Computed values

tetragonal CaFeP2Rh [I-4m2, tetragonal]; HSE06; calculated electronic band gap 0.00 eV
BaSrCo4P8 [P4/mmm]; optB86b-vdW; near-Fermi-level density of states (DOS, window half-width ≈ 0.4 eV) 0.588 states/eV per atom
monoclinic F8MgO2V2 [C2/m, monoclinic]; PET-OMAD-S+D3(BJ) (machine-learned potential) (remark: without LO-TO splitting); highest-frequency Γ mode without LO–TO splitting 1110 1/cm
VMo2PtSe8 [P2/m]; rev-vdW-DF2; volume per atom 20.7 A^3/atom